Computed values

## Ta2Au (Fmmm), Zr substituting for Ta, 5.56% Zr
HSE03 results
DOS within ~0.4 eV of EF: 0.576 states/eV per atom

## B2 VRu (Pm-3m), Fe substituting for V, 25% Fe
GGA-PBEsol results
DOS within ~0.4 eV of EF: 1.282 states/eV per atom
spin polarisation of the electronic states near the Fermi level: -19.45 %
net spin magnetic moment per cell: 2.693 μB
largest local spin magnetic moment μ_spin: 2.566 μB

## SrMgAu2Ge2 (strontium magnesium gold germanide) (C2/m), In replacing Au, 1-in-8 replacement
r2SCAN meta-GGA results
DOS within ~0.4 eV of EF: 0.372 states/eV per atom

## ZrPd5Zn4 (P4/mmm), In substituting for Zn (site 2 of 2), 1 in 16
r2SCAN meta-GGA results
DOS within ~0.4 eV of EF: 0.425 states/eV per atom

## Ta4AlC3 (tantalum aluminum carbide) (P6_3/mmc), W replacing Ta (3-fold site), x_W = 12.5%
HSE12 results
DOS within ~0.4 eV of EF: 0.264 states/eV per atom

## Zr2CoPd3Ge3 (zirconium cobalt palladium germanide) (Amm2)
MGGAC results
DOS within ~0.4 eV of EF: 0.608 states/eV per atom

## Cr5B2P (Fmmm)
GGA-PBEsol results
DOS within ~0.4 eV of EF: 1.006 states/eV per atom

## Pd3In2S2 (palladium indium sulfide) (R-3m)
SG4 results
DOS within ~0.4 eV of EF: 0.422 states/eV per atom

## CrFe2Ni5 (I4/mmm)
DFT-LDA results
remark: doubtful
DOS within ~0.4 eV of EF: 1.169 states/eV per atom
spin polarisation of the electronic states near the Fermi level: -46.80 %
largest local spin magnetic moment μ_spin: 2.354 μB

## Ca-Y-Ag compound CaY3Ag4 (P4/mmm), neutral C interstitial, supercell of 32 atoms
SOGGA results
DOS within ~0.4 eV of EF: 0.690 states/eV per atom

## CrAg3S4 (chromium silver sulfide) (I-42m)
GGA-PBEsol results
DOS within ~0.4 eV of EF: 0.345 states/eV per atom
spin polarisation of the electronic states near the Fermi level: 67.54 %
largest local spin magnetic moment μ_spin: 1.074 μB

## Fe3Al2Ge (iron aluminum germanide) (P6_3/mmc), Ni replacing Fe, 1-in-18 replacement
r2SCAN meta-GGA results
DOS within ~0.4 eV of EF: 0.492 states/eV per atom
spin polarisation of the electronic states near the Fermi level: -19.02 %
net spin magnetic moment per cell: 32.21 μB
largest local spin magnetic moment μ_spin: 2.215 μB

## TiCrN2 (titanium chromium nitride) (P-3m1), In replacing Cr (site 2 of 2), 1-in-12 replacement
GGA-PBEsol results
remark: not the ground state
DOS within ~0.4 eV of EF: 0.523 states/eV per atom
spin polarisation of the electronic states near the Fermi level: 32.70 %
net spin magnetic moment per cell: 26.22 μB
largest local spin magnetic moment μ_spin: 2.399 μB

## Ti3AlO (Cmcm), neutral Ti vacancy (15-fold site), 30-atom cell
HISS results
DOS within ~0.4 eV of EF: 0.401 states/eV per atom

## NbNiSi2 (niobium nickel silicide) (P4/nmm), neutral Si-site vacancy (8-fold site), supercell of 32 atoms
GGA-PBEsol results
DOS within ~0.4 eV of EF: 0.643 states/eV per atom
spin polarisation of the electronic states near the Fermi level: -1.04 %
largest local spin magnetic moment μ_spin: 0.078 μB

## Zn3BN3 (P4/mmm)
vdW-DF3-opt2 results
DOS within ~0.4 eV of EF: 0.060 states/eV per atom